Computed values

LDA gives a substitutional nickel impurity at the aluminum site (site 2 of 2) in LaIrAl2 (R3m) (1 out of 16) a density of states within about 0.4 eV of the Fermi energy of 0.664 states/eV per atom. r²SCAN+D3(BJ) predicts that an atomically thin sheet of ZrS2IBr (P-1) (1L nanosheet) has an E_form of -1.36 eV atom⁻¹. PBEsol gives Ti3In (Pmmn) a density of states within about 0.2 eV of the Fermi energy of 0.897 states/eV per atom. HSE06 gives an In2GaAlSe6(001) slab (C2/c) (10.5-Å-thick slab) an E_vac − E_CBM of 4.22 eV. MS-B86bl predicts that Ti3VAl2C2 (P-3m1) (remark: doubtful: it includes the strain energy of another functional's geometry) has an E_form of -0.69 eV atom⁻¹. PBEsol gives a neutral Br vacancy (site 3 of 3) in Sr4SbBr5 (C2/m) (30-atom cell) a calculated max. energy gap near EF of 0.717 eV and a calculated HOMO-LUMO gap of 0.318 eV. HSE06 gives a RbMgCrF6(11-20) slab (P312) (7.8-Å-thick slab) an E_vac − E_CBM of 3.68 eV. r2SCAN predicts that a substitutional sulfur impurity at the phosphorus site in filled skutterudite YRu4P12 (1 out of 24) has a density of states within about 0.4 eV of the Fermi energy of 0.145 states/eV per atom. PBEsol gives Ba3Nb2SnO9 (P-3m1) an E_form of -2.75 eV atom⁻¹. MS-B86bl gives Zr2V3Ir (P63/mmc) a calculated band-gap energy of 0.00 eV. SOGGA gives a substitutional gallium impurity at the scandium site (next to 2 As, 3 Sb and 1 Te) in Sc4Sb2AsTe (P2/m) (1 out of 16) (remark: doubtful: it includes the strain energy of another functional's geometry) a substitution energy of 2.84 eV. r²SCAN+rVV10 predicts that a HfGa2-type TiAl2(001) slab (18.1-Å-thick slab) has a density of states within about 0.2 eV of the Fermi energy of 0.409 states/eV per atom. r²SCAN+SOC predicts that a BeCdSe2(100) slab (Pmn21) (11.7-Å-thick slab) has an E_vac − E_CBM of 3.58 eV. PBEsol predicts that a thin film exposing the (100) face of Ir2CoZn (≈9 Å thick, Co → Ni substitution at the outermost Co sites) has an average nearest-neighbor distance of 2.560 Å, a thickness d from the bottommost to the topmost atom of 7.622 Å and a separation between a replacement atom and the closest atom in the rest of the thin film of 2.530 Å. LDA gives the (010) surface of ZrTiMo2C4 (C2/m) (6.2 Å film) an electron work function of 4.16 eV. r2SCAN gives a neutral Pt vacancy in Mg3Y3Pt2Cu (P31m) (27-atom cell) a density of states within about 0.4 eV of the Fermi energy of 0.700 states/eV per atom. vdW-DF predicts that a substitutional nitrogen impurity at the oxygen site (site 1 of 3) in double perovskite MgLa2HfO6 (1 out of 24) (remark: doubtful: it includes the strain energy of another functional's geometry) has a substitution energy of 5.27 eV. HSE06 gives Hf2Cr3Ir (P63/mmc) a density of states within about 0.4 eV of the Fermi energy of 0.693 states/eV per atom. r2SCAN predicts that a substitutional lead impurity at the germanium site (site 3 of 3) in Y2Pt3AlGe4 (P-4m2) (1 out of 16) has a lattice parameter a of 4.108 Å, a unit cell dimension c of 11.08 Å, an average distance from the dopant site to its 5 nearest neighbors of 2.782 Å and a change in average atomic volume of 2.201 %. r²SCAN+rVV10 predicts that a substitutional gold impurity at the copper site in MgYCu4 (F-43m) (1 out of 16) has a density of states within about 0.4 eV of the Fermi energy of 0.431 states/eV per atom. HISS predicts that an atomically thin sheet of InGaTe2 (P-3m1) (2 monolayers) has an E_vac − E_CBM of 3.80 eV. EV93 predicts that Sc2ZrPd3 (P4/mmm) has a density of states within about 0.2 eV of the Fermi energy of 0.880 states/eV per atom. HSE06 gives a substitutional titanium impurity at the calcium site (next to 12 Al and 4 Ca) in Ca3YAl8 (P3m1) (1 out of 9) a substitution energy of 0.84 eV. r2SCAN gives BaMgInGa3 (P3m1) a volume per atom of 24.6 Å³ per atom.